Calculated properties

r²SCAN gives substitutional indium (In_Si) near the interface in an amorphous SiO2-on-InGaZnO4 stack, both layers amorphous (d = 5.8 Å from interface 2 into a-SiO2, local coordination 4 × O) (remark: one site in one model; a metastable level in HSE06; the same calculation in HSE06 missed its lab check) a thermodynamic charge-state transition energy (0/-1) measured from the valence band top of amorphous InGaZnO4 of 0.23 eV.